Crystal	Case	Theory	qB(reacting C, TS) [e]
H-covered diamond (110) surface	reaction H(g) + H* → H2(g) (abstraction by a radical) at a surface C atom, A = 1.07 nm² per surface cell	r²SCAN+rVV10	-0.07